* wurtzite AlN, substitutional Sb impurity at the N site (Sb_N), charge +2, spin 1, about Cs symmetry, nucleus: Sb with 4 Al at 2.44 to 2.56 Å, part of the defect and with the most spin: HSE (remark: the isotropic part lacks core polarization) smallest-magnitude principal value of the ¹²¹Sb hyperfine tensor 287 MHz, intermediate-magnitude principal value of the ¹²¹Sb hyperfine tensor 304 MHz, largest-magnitude principal value of the ¹²¹Sb hyperfine tensor -403 MHz